DFT results

| compound | space group | functional | MLIP-predicted lowest ω_opt(Γ) (< 0 if imaginary) [1/cm] | highest zone-centre mode wavenumber from an ML force field neglecting LO/TO splitting [1/cm] | lowest phonon frequency at cell-doubling wavevectors from a machine-learning potential (negative if imaginary) [1/cm] | frequency of the most unstable phonon mode with a machine-learned interatomic potential (negative, or 0 if all modes are stable) [1/cm] | highest phonon wavenumber calculated with a machine-learning force field [1/cm] | average vibrational frequency calculated with a machine-learned force field [1/cm] |
|---|---|---|---|---|---|---|---|---|
| Ag | P-3c1 | a learned potential, harmonic, on a structure that the potential relaxed and DFT didn't | 7 | 184 | 4 | 0 | 184 | 114 |